{"formula": "diamond cubic Si", "sg": "Fd-3m", "case": "interstitial C, charge -1, spin 1/2, about Cs symmetry, nucleus: Si with 1 C at 1.76 Å and 2 Si at 2.28 Å, with the most spin", "xc": "r2SCAN on HSE06 geometries", "∫(ρ↑ − ρ↓) dV over the atom's Voronoi cell [electrons]": 0.375}
{"formula": "GaInO4Zn", "sg": "P2/m", "case": "vacancy–H complex (V_Zn–H_i), cation-ordered cell, M = 1 μB at charge +2, M = 0 μB at charge +1", "xc": "DD-r2SCAN", "remark": "the carrier changes its orbital on the way; such barriers missed their lab check, and real ones can be far lower", "classical electron capture barrier at charge +2 from the configuration coordinate diagram [eV]": 0.64, "Marcus barrier for electron capture in charge state +2 [eV]": 0.85, "hole capture barrier from Marcus theory (initial charge state +1) [eV]": 0.01}
{"formula": "4H-CSi", "case": "Sc atom occupying a C lattice site (Sc_C), lattice site of multiplicity 2 and Wyckoff letter b, bonded to 4 Si, bond lengths averaging 1.88 Å", "xc": "HSE06", "r_min(Sc–C), charge state q = +3 [Å]": 2.17, "Sc dopant offset from the lattice site at q = +3 [Å]": 1.54, "r_min(Sc–C), charge state q = +2 [Å]": 2.18, "Sc dopant offset from the lattice site at q = +2 [Å]": 1.53, "r_min(Sc–C), charge state q = +1 [Å]": 2.17, "Sc dopant offset from the lattice site at q = +1 [Å]": 1.49}
{"formula": "zinc blende AlP", "case": "Ga atom occupying an Al lattice site (Ga_Al), neutral charge state, defect density 1×10²⁰ cm⁻³", "xc": "r2SCAN + T-matrix and Boltzmann transport", "remark": "this method missed its lab check", "phonon thermal conductivity degradation (T = 300 K) [%]": 41, "defect-induced thermal resistivity at 300 K [m K/kW]": 6.6}
{"formula": "HfO4Zr", "sg": "Pc", "case": "Ti atom occupying a Hf lattice site (Ti_Hf), atomically ordered alloy, global-minimum geometry for each charge state q", "xc": "DD-r2SCAN", "remark": "the supercell may bias an open shell's anisotropy; not checked against measurements", "algebraically smallest eigenvalue of P_ij, the elastic dipole tensor, in the -2 charge state with E_F at the valence-band edge (positive if the crystal expands) [eV]": 0.7, "intermediate principal value of the elastic dipole tensor (positive = expansive) for charge state -2, Fermi level at the VBM [eV]": 8.1, "P_1 in the -2 charge state for E_F = E_v (elastic dipole principal values ordered P_1 ≥ P_2 ≥ P_3, positive for dilatation of the crystal) [eV]": 10.0}
{"formula": "Rh", "sg": "Fm-3m", "case": "B step (close-packed, with a triangular microfacet) on the (111) surface, unreconstructed, one layer high, from the vicinal (221) surface with terraces 7.7 Å wide", "xc": "RPBE on rescaled PBEsol geometries", "remark": "the same calculation in r2SCAN+rVV10 missed its lab check", "step energy per repeat unit along the edge [meV]": 397, "E_step per unit length [meV/Å]": 145.8}
{"formula": "tetramethylethylenediamine adsorbed on α-cristobalite SiO2(101) with 4.9 single silanols per nm²", "case": "intact molecule, surface coverage 0.61 nm^-2", "xc": "r2SCAN+rVV10", "shortest H-bond distance r(H···N), surface O-H donor [Å]": 1.58, "largest-magnitude change in C-N bond length on adsorption (signed) [Å]": 0.013}
{"formula": "isolated P⁰–Y⁰ atom pair", "case": "spin treatment: unrestricted, state: lowest found", "xc": "scalar-relativistic r2SCAN", "excess of α over β electrons at an interatomic distance of 1.8 Å": 0.00, "excess of α over β electrons at an interatomic distance of 2 Å": 0.00, "excess of α over β electrons at an interatomic distance of 2.2 Å": 0.00}
{"formula": "regular Si-O bond near the interface of SiO2 on the polar faces of 4H-SiC", "case": "1.7 Å into the amorphous SiO2 from interface 1, the Si face, (0001), of 4H-SiC against SiO2, total charge 0, reaction: Si-O + H2 → Si-H + H-O", "xc": "r2SCAN", "remark": "one path at one site in one model; not checked against measurements", "formation energy of the initial state from the neutral site and gas-phase H2 [eV]": 0.66, "E_TS relative to neutral site + H2(g) [eV]": 3.70, "final-state energy relative to the isolated neutral site and gas-phase H2 [eV]": 2.56}
{"formula": "near-interfacial V_O in an amorphous SiO2/InGaZnO4 bilayer, both layers amorphous", "case": "distance to interface 2 = 3.1 Å, in a-InGaZnO4, nearest neighbors 1 × Ga, 1 × In, 1 × Zn", "xc": "HSE06", "remark": "one site in one model; this method missed its lab check", "one third of the trace of the 115In hyperfine tensor A, atom with the most spin, charge state +1 [MHz]": 3886.7}
{"formula": "splitting of adsorbed O2 into 2 adsorbed oxygen atoms on the iridium (111) surface bearing 3.1 acetylacetonate groups per square nanometer", "case": "1.61 nm² cell, acac: acetylacetonate", "xc": "rev-vdW-DF2", "remark": "this method missed its lab check on clean surfaces' barriers; the layer rearranges into a lower form than its reference; an adsorbed state may be short-lived; the layer has a lower arrangement that the search missed; the barrier may be far too high, as the path may not begin at the reactant's lowest pose; counts from the reactant's rearranged layer; the top may be too high, as its layer is in a higher form than the reactant's; the search may have missed a lower arrangement of the layer", "barrier height from the adsorbed reactant to the transition state [eV]": 0.39}
{"formula": "the gas-phase dissociative electron attachment e⁻ + PH(OMe) → PH⁻ + OCH3", "xc": "CCSD(T)//ωB97X-D3(BJ)", "remark": "not checked against measurements", "thermodynamic threshold energy at 0 K [eV]": 2.35}
{"formula": "gaseous AlMe(NEt2)", "case": "name: (diethylamido)(methyl)aluminium", "xc": "ωB97M-V without VV10//ωB97X-D3(BJ)", "remark": "not checked against measurements", "mean static electronic polarisability [Å^3]": 16.8}
{"formula": "alpha-Al2O3", "sg": "R-3c", "case": "interstitial C (C_i), total magnetic moment 1 μB for q = +1 and 0 μB for q = 0, metastable configuration at q = +1", "xc": "HSE06", "remark": "one charge is never the lowest (negative U)", "charge-state transition level (+1/0) referenced to the VBM [eV]": 3.69, "charge-state transition level (+1/0) under the CBM [eV]": 4.42}
{"formula": "amorphous ternary oxide containing indium and gallium in a mole ratio of 3 to 1", "case": "O atom (bonded to 4 In; 3.77 Å from the defect) at an O vacancy holding two H (charge +2; as one H on metal and a hydroxyl; the missing O was bonded to 1 In and 2 Ga; nearest metals In at 1.8 Å, Ga at 1.8 Å, Ga at 2.7 Å, Ga at 2.9 Å and Ga at 3.5 Å)", "xc": "r2SCAN", "remark": "such values missed their lab check; a learned potential made the glass", "¹⁷O quadrupolar coupling constant C_Q [MHz]": 2.03, "asymmetry parameter η of the electric field gradient tensor": 0.44}
{"formula": "beta-Ga2O3", "sg": "C2/m", "case": "C atom occupying an O lattice site (C_O), O site in a shell of 3 Ga, mean radius 1.87 Å, charge states +2 and +1 with net moments of 0 μB and 1 μB respectively, the +2 state being metastable", "xc": "HSE06", "remark": "one charge is never the lowest (negative U); a lower electronic state was found; such barriers missed their lab check, and real ones can be far lower", "Marcus barrier for electron capture in charge state +2 [eV]": 0.26}